Within MACE-MPA-0 (machine-learned potential), Fe3 Ni1 (R-3m) is found to have an elastic tensor component C<sub>44</sub> of 66.53 GPa, a ν (Hill average) of 0.323, a longitudinal acoustic velocity (polycrystalline average) of 5.964 km s⁻¹, a S-wave velocity of the polycrystalline material of 3.053 km s⁻¹ and a θ<sub>D</sub> from elastic constants of 448.3 K.

Ag2 Si3 (P-3m1) was studied in PET-OMAD-S (machine-learned potential), where its elastic tensor component C<sub>44</sub> equals 21.72 GPa, its ν (Hill average) equals 0.374, its longitudinal acoustic velocity (polycrystalline average) equals 4.593 km s⁻¹, its S-wave velocity of the polycrystalline material equals 2.058 km s⁻¹ and its θ<sub>D</sub> from elastic constants equals 264.9 K.

Within MACE-MPA-0 (machine-learned potential), Cu1 Pt1 Zr4 (I422) is found to have an elastic tensor component C<sub>44</sub> of 29.17 GPa, a ν (Hill average) of 0.413, a longitudinal acoustic velocity (polycrystalline average) of 4.165 km s⁻¹, a S-wave velocity of the polycrystalline material of 1.604 km s⁻¹ and a θ<sub>D</sub> from elastic constants of 199.3 K.

Co1 Cr1 P1 Pt4 (P4/mmm) was studied in PET-OMat-S (machine-learned potential), where its elastic tensor component C<sub>44</sub> equals 62.91 GPa, its ν (Hill average) equals 0.319, its longitudinal acoustic velocity (polycrystalline average) equals 4.390 km s⁻¹, its S-wave velocity of the polycrystalline material equals 2.261 km s⁻¹ and its θ<sub>D</sub> from elastic constants equals 308.1 K.

Co1 Fe1 Pd5 (R3m) was studied in PET-OMat-S (machine-learned potential), where its elastic tensor component C<sub>44</sub> equals 53.76 GPa, its ν (Hill average) equals 0.328, its longitudinal acoustic velocity (polycrystalline average) equals 4.713 km s⁻¹, its S-wave velocity of the polycrystalline material equals 2.386 km s⁻¹ and its θ<sub>D</sub> from elastic constants equals 327.5 K.

Within GFN1-xTB (tight binding), WCo3Si5 (I-4m2) is found to have an elastic tensor component C<sub>44</sub> of 56.69 GPa, a ν (Hill average) of 0.361, a longitudinal acoustic velocity (polycrystalline average) of 6.119 km s⁻¹, a S-wave velocity of the polycrystalline material of 2.855 km s⁻¹ and a θ<sub>D</sub> from elastic constants of 393.5 K.

Within PET-OMat-S+D3(BJ) (machine-learned potential), Hf1 S8 Sn3 (P3m1) is found to have an elastic tensor component C<sub>44</sub> of 6.33 GPa and a ν (Hill average) of 0.265.

C1 Lu2 (R-3m) (lattice fixed to that of Y<sub>2</sub>C) was studied in CHGNet 0.3.0 (machine-learned potential), where its elastic tensor component C<sub>44</sub> equals 3.59 GPa, its ν (Hill average) equals 0.295, its longitudinal acoustic velocity (polycrystalline average) equals 2.199 km s⁻¹, its S-wave velocity of the polycrystalline material equals 1.186 km s⁻¹ and its θ<sub>D</sub> from elastic constants equals 137.2 K.